First-principles data

non-crystalline Si₃N₄ functionalized with NH₂ at 4.3 groups/nm² and NH at 4.3 groups/nm², surface Si atom (bonded to 3 N, and to C of the adsorbate; 1.8 Å below the adsorbate-free surface's top heavy atom) beside reacted 3-hexyne (inserted into a surface Si-N bond), surface coverage 0.86 nm⁻²
functional: r2SCAN ΔSCF on r2SCAN+rVV10 geometries
remark: its lab check passed, but had no case like this; one small patch, and a learned potential made the glass; the surface is metastable, as it has a lower form; other products may be lower
Si 2p3/2 core-electron binding energy (CEBE) from the adsorbate-free substrate's vacuum level on a scale anchored to one measured line: 104.83 eV
Si 2p3/2 binding energy shift relative to the substrate peak: -0.41 eV
initial-state contribution to the substrate-referenced silicon 2p3/2 binding-energy shift: -0.32 eV
Si 2p3/2 XPS shift due to final-state effects, measured from the substrate's own peak: -0.09 eV

an adatom of Sb on free-standing monolayer antimonene (buckled honeycomb)
functional: r2SCAN+rVV10
remark: depends on the cell's size; not checked against measurements
binding energy of the free neutral atom to the sheet (positive if bound): 1.41 eV

gas-phase reaction Co(tmeda)Cl₂ + AlH₃ → CoH(tmeda)Cl + AlH₂Cl, tmeda: tetramethylethylenediamine
functional: ωB97X-D3(BJ)
bond length r(Co–Cl) (reactant 1, reacting bond): 2.21 Å
Co–Cl Mayer bond order in the first reactant (reacting bond): 0.85
Hirshfeld stockholder charge of the first reactant's cobalt atom: 0.26 e
r(Al-H) for the reacting bond of reactant 2: 1.59 Å
Mayer bond order of the reacting Al-H bond in the second reactant: 0.95
Hirshfeld charge at the Al center of the second reactant: 0.49 e

CH2C(O)CHCHC(CC)CC adsorbed on Ru(10-11)
functional: rev-vdW-DF2
nearest surface Ru distance from adsorbate C: 2.04 Å
nearest surface Ru distance from adsorbate O: 2.16 Å
length of the longest C-C bond within the adsorbed species: 1.49 Å
intramolecular C–O bond length of the adsorbed species: 1.34 Å

O-deficient Al-doped monoclinic ZrO₂ (P21/c), 6.25% of cations replaced by Al, 1.56% of O sites vacant to balance the dopant and 1.56% more vacant and uncompensated, fully relaxed, single Zr₃₀Al₂O₆₂ SQS
functional: r2SCAN+rVV10
⟨Z*⟩ of Al: 3.35 e
⟨Z*⟩ of Zr: 5.18 e
⟨Z*⟩ of O: -2.61 e

gas-phase CF₃CO⁺ production via e⁻ + CF₃COOH → CF₃CO⁺ + OH + 2e⁻, parent molecule: trifluoroacetic acid
functional: CCSD(T)//ωB97X-D3(BJ)
0 K thermochemical threshold energy: 13.19 eV

gas-phase dissociation Nb(OEt)3⁺ → Nb(OEt)2 + OEt⁺ (rearranged)
functional: ωB97M-V//ωB97X-D3(BJ)
remark: not checked against measurements
energy of dissociation at 0 K: 4.83 eV

MoSi₂ in I4/mmm, No. 139, Mn-for-Mo substitution
functional: RPBE
remark: not checked against measurements; it's magnetic in only some functionals
ΔEf relative to the most stable Mn site (Mo-rich limit set by E_f = 0 for a native defect): 2.81 eV
ΔEf relative to the most stable Mn site (Si-rich limit set by E_f = 0 for a native defect): 0.00 eV
formation energy relative to the most stable Mn site, at the midpoint of the chemical potential range: 0.00 eV

the reaction CH3N(C)CH2CN(CH2)CH3* → CH3N(C)CH2CN(CH)CH3* + H* on Ni(111)
functional: harmonic transition-state theory on rev-vdW-DF2
remark: this method missed its lab check on barriers
log10 of the forward rate coefficient in s⁻¹ at 200 °C: 8.9
log10 of the forward rate coefficient in s⁻¹ at 300 °C: 9.8
log10 of the forward rate coefficient in s⁻¹ at 400 °C: 10.4
common logarithm of the rate constant of the back reaction in s⁻¹ per site, at 300 °C and unit coverages: 7.5

CoYSi₂ in Cmcm, No. 63, after r2SCAN structural relaxation, unit cell with c < a < b
functional: r2SCAN + Boltzmann transport with a constant mean free path
remark: this method missed its lab check; so anisotropic that a polycrystal's value can lie far from the mean
ordinary low-field Hall coefficient RH for B ∥ a at 295 K (negative for electrons): 2.60 ×10⁻¹⁰ m³/C
low-field Hall coefficient R0 for H ∥ b at T = 295 K: 0.674 ×10⁻¹⁰ m³/C
low-field ordinary Hall coeff. (295 K, B ∥ c, n-type negative): 1.83 ×10⁻¹⁰ m³/C
ordinary Hall coefficient R0 in the weak-field limit at 295 K, averaged over directions (negative for electron-like carriers): 1.70 ×10⁻¹⁰ m³/C

amorphous SiO₂ with a surface F coverage of 4.1 nm⁻², etch step (*O)2SiF2 + HF(g) → (*O)SiF3 + *OH (HF breaking the Si-O back bond), fourfold-coordinated Si, initially 1.56/1.58 Å from its F neighbors and 1.60/1.61 Å from its O neighbors, 1.61 Å bond dissociates, 1.45 nm² simulation cell
functional: RPBE//r2SCAN+rVV10
remark: not checked against measurements; one patch of a glass that a learned potential made; one site of one small amorphous model; the surface is metastable, as it has a lower form
adsorption energy ΔE_ads of the unreacted species (more negative = more strongly bound): 0.21 eV
product energy relative to the separated reactants: -0.11 eV

diamond (C), substitutional Ag impurity
functional: r²SCAN
remark: the spin is unsure
local magnetic moment on the Ag atom in charge state -1, within its PAW sphere: 0.47 Bohr magnetons
local magnetic moment on the Ag atom in charge state -2, within its PAW sphere: 0.25 Bohr magnetons

BaIn in Cmcm, r2SCAN structure, axes c < a < b
functional: HSE06 + Boltzmann transport with a constant relaxation time
remark: the same calculation in r2SCAN missed its lab check on Hall coefficients for a constant mean free path; the mean Hall coefficient's sign depends on the scattering that is assumed
ordinary low-field Hall coefficient RH for B ∥ a at 295 K (negative for electrons): -13.1 ×10⁻¹⁰ m³/C
low-field Hall coefficient R0 for H ∥ b at T = 295 K: -0.567 ×10⁻¹⁰ m³/C
low-field ordinary Hall coeff. (295 K, B ∥ c, n-type negative): -19.2 ×10⁻¹⁰ m³/C
ordinary Hall coefficient R0 in the weak-field limit at 295 K, averaged over directions (negative for electron-like carriers): -11.0 ×10⁻¹⁰ m³/C

gas-phase dissociative electron attachment e⁻ + Co(C2Me2)(CO)(NO) → Co(C2Me2)(NO)⁻ + CO, C2Me2: 2-butyne
functional: r2SCAN-D4//ωB97X-D3(BJ)
remark: not checked against measurements
0 K thermochemical threshold energy: 0.87 eV

an O vacancy in amorphous In-Ga oxide (In:Ga = 1:2), mean over sites
functional: HISS
remark: a learned potential made the glass; leaves out levels buried in the valence band, so may be too shallow; some of its traps are shallow in r2SCAN, and may ionise in a larger cell
position of the filled Kohn-Sham defect state relative to the CBM, q = 0: -2.34 eV

bare (110) surface of rutile GeO₂, etch step *Ge + *OH + HF(g) → *Ge-F + H2O(g) (HF turning OH into H2O; once the site has reacted with 1 HF), 1.07 nm² supercell
functional: rev-vdW-DF2//r2SCAN+rVV10
remark: not checked against measurements; a better way to the gas may need less; sensitive to the slab's thickness
overall barrier including desorption (largest rise from any state to a later one): 1.94 eV